{"formula": "SiOₓ (amorphous, x = 1.75, cell formula Si40O70)", "case": "reaction Si-Si + H2 → Si-H + H-Si of one molecule with one Si-Si bond, one 2.37 Å Si–Si bond selected for low transition-state and low product energies, attacked Si with 3 O and 1 Si neighbours, leaving Si with 3 O and 1 Si neighbours at 107°, 110° and 112° to the bond", "xc": "transition-state theory on r2SCAN+rVV10", "remark": "not checked against measurements; the glass is a bond-switching model; other bonds change too; no tunnelling or back reaction", "log10 of the prefactor in s⁻¹ (including the zero-point term, 25 °C)": 9.9, "log10 of the rate constant in s⁻¹ (once the molecule is beside the bond, 400 °C)": -8.3, "log10 of the rate per bond in s⁻¹ (in equilibrium with the gas at 1 bar, 400 °C)": -11.4, "log10 of the prefactor in s⁻¹ (including the zero-point term, 400 °C)": 9.9, "log10 of the rate constant in s⁻¹ (once the molecule is beside the bond, 900 °C)": -0.7, "log10 of the rate per bond in s⁻¹ (in equilibrium with the gas at 1 bar, 900 °C)": -3.8}
{"formula": "amorphous-phase GeSe", "case": "reaction Ge-Ge + H2 → Ge-H + H-Ge of one molecule with one Ge-Ge bond, at one 2.5 Å bond picked for a low product, with the attacked Ge bonded to 3 Se and 1 Ge, and the leaving Ge to 4 Ge at angles of 82°, 107° and 112° to the bond", "xc": "transition-state theory on r2SCAN+rVV10", "remark": "not checked against measurements; a learned potential made the glass; no tunnelling or back reaction", "log10 of the prefactor in s⁻¹ (including the zero-point term, 900 °C)": 12.5}